Within HISS, TaTi3C2N2 in I4/mmm is found to have a DOS near EF (about ±0.2 eV) of 0.265 states/eV per atom.
beta-Sn (+2.4% biaxial strain in the (100) plane) was studied in PBEsol+SOC, where its DOS near EF (about ±0.2 eV) equals 0.493 states/eV per atom and its average vF equals 12.10 10⁵ m/s.
Within HSE06 hybrid DFT, hexagonal Tm2In in P63/mmc, #194 (remark: doubtful: the cells may be in different spin or electronic states, so their differences needn't come from the stated change) is found to have a DOS near EF (about ±0.2 eV) of 0.184 states/eV per atom, a spin polarization near the Fermi level of -5.27 % and a largest on-site spin moment of 1.980 Bohr magnetons.
Within r2SCAN meta-GGA, hexagonal TaCuAl in P-62m, #189 (on the lattice of TaIrAl) is found to have a DOS near EF (about ±0.2 eV) of 0.697 states/eV per atom.
Within OFR2, tetragonal TaPd2In in P4/mmm, #123 is found to have a DOS near EF (about ±0.2 eV) of 0.651 states/eV per atom and an average vF of 4.929 10⁵ m/s.
hexagonal NiIn in P6/mmm, #191 (on the lattice of CuIn) was studied in HSE06 hybrid DFT, where its DOS near EF (about ±0.2 eV) equals 0.379 states/eV per atom, its spin polarization near the Fermi level equals 15.02 % and its largest on-site spin moment equals 0.111 Bohr magnetons.
Within r2SCAN+rVV10, SrCaNi2Zn in Imm2 (on the lattice of SrCaPd2Zn) is found to have a DOS near EF (about ±0.2 eV) of 0.552 states/eV per atom.
Within DFT-LDA, rhombohedral AuInSb in R-3m, #166 is found to have a DOS near EF (about ±0.2 eV) of 0.405 states/eV per atom.
orthorhombic NiCu3 in Pmmm, #47 was studied in WC, where its DOS near EF (about ±0.2 eV) equals 0.530 states/eV per atom and its average vF equals 4.687 10⁵ m/s.
B11 TiAg (+0.8% uniaxial strain along [110]) was studied in BEEF-vdW, where its DOS near EF (about ±0.2 eV) equals 0.548 states/eV per atom, its average vF equals 3.554 10⁵ m/s, its E_strain equals 0.074 meV atom⁻¹ and its σ_uniaxial (tensile > 0) equals 0.381 GPa.
Within DFT-LDA, Pd5AgSi in P4/mmm is found to have a DOS near EF (about ±0.2 eV) of 0.457 states/eV per atom.
Within DFT-LDA, monoclinic AlB3PAs3 in Pm, #6 is found to have a DOS near EF (about ±0.2 eV) of 0.027 states/eV per atom.
Within HSE06 hybrid DFT, hexagonal RuAg3 in P-6m2, #187 (on the lattice of RuRh3) is found to have a DOS near EF (about ±0.2 eV) of 0.395 states/eV per atom and a spin polarization near the Fermi level of -31.62 %.
Within DFT (PBEsol), LaPt3Al2 in P6/mmm (+4.5% shear strain between [0001] and [11-20]) is found to have a DOS near EF (about ±0.2 eV) of 0.327 states/eV per atom, an E_strain of 7.915 meV atom⁻¹ and a shear component of the stress tensor of 3.163 GPa.
Within r2SCAN+rVV10, SrCa2LaNi in P4/mmm (-0.75% biaxial strain in the (100) plane) is found to have a DOS near EF (about ±0.2 eV) of 0.710 states/eV per atom.
Within DFT-LDA, tetragonal CaAg2Ge2 in I4/mmm, #139 (-2% uniaxial strain along [110]) is found to have a DOS near EF (about ±0.2 eV) of 0.305 states/eV per atom.
orthorhombic ordered Mn2Ga0.5Al0.5 in Cmmm, #65 (-1.2% biaxial strain in the (001) plane) was studied in DFT (PBEsol), where its DOS near EF (about ±0.2 eV) equals 0.931 states/eV per atom, its E_strain equals 4.656 meV atom⁻¹ and its average in-plane stress (tensile positive) equals -5.788 GPa.
tetragonal Hf4CB3 in P4/mmm, #123 was studied in mBEEF, where its DOS near EF (about ±0.2 eV) equals 0.393 states/eV per atom.
Within HSE06 hybrid DFT, hexagonal YPd2Al3 in P6/mmm, #191 (+3% biaxial strain in the (10-10) plane) is found to have a DOS near EF (about ±0.2 eV) of 0.358 states/eV per atom, an E_strain of 22.52 meV atom⁻¹ and an average in-plane stress (tensile positive) of 6.426 GPa.
Within DFT-LDA, tetragonal Ag3CuAl4 in P4/mmm, #123 (on the lattice of Ru3CuAl4) is found to have a DOS near EF (about ±0.2 eV) of 0.307 states/eV per atom.
Within HSE06 hybrid DFT, trigonal TaZr2SiC4 in P3m1, #156 (at 4.5 GPa) is found to have a DOS near EF (about ±0.2 eV) of 0.392 states/eV per atom.
PdSe2F in C2221 was studied in r2SCAN-L, where its DOS near EF (about ±0.2 eV) equals 0.528 states/eV per atom.
tetragonal Y2ScZn3 in P4/mmm, #123 was studied in BEEF-vdW, where its DOS near EF (about ±0.2 eV) equals 1.133 states/eV per atom.
cubic ZnCo2Ga in Fm-3m, #225 was studied in SOGGA, where its DOS near EF (about ±0.2 eV) equals 0.599 states/eV per atom and its average vF equals 3.544 10⁵ m/s.